First-principles data

DFT (r2SCAN) predicts that Y2Mg3Ag9 (C222) has a mean Bader basin volume (Y) of 16.9 Å³, a mean Bader basin volume (Mg) of 6.5 Å³ and a mean Bader basin volume (Ag) of 24.5 Å³.

DFT (r2SCAN) predicts that MoPd6Pt (Amm2) has a net moment of 0.04 μB/atom.